Simulation summary

Formula & System & Functional & Remark & Intrinsic-atomic-orbital (IAO) charge of Si (ground state) [e] \\
\hline
SiO$_2$ film on the Si(001) substrate in model 2 & Si atom (bonded to 4 O at 1.62 to 1.65 Å; 3.9 Å from the defect's centre; 2.3 Å into the amorphous SiO2 from the interface) at interstitial H (charge +1; 5.4 Å into the amorphous SiO2 from the interface) in a stack & HSE06 & one small model of the interface & 1.84 \\
HfO$_2$/SiO$_2$ doped with La on (001)-oriented Si & Si atom (bonded to 1 O at 1.67 Å and 3 Si at 2.33 to 2.43 Å; 0.6 Å into the Si from the Si/SiO2 interface at the channel's lower face) in a stack & HSE06 & one small model of the interface & 0.57 \\